First-principles data

crystal  symmetry  system  theory  result
La2NbVO8  I-4  -  PBEsol  computed energy band gap 3.15 eV
Ti2TaVSi4  Pmmm  -1.5% uniaxial strain along [010]  PBEsol  volume 14.0 A^3/atom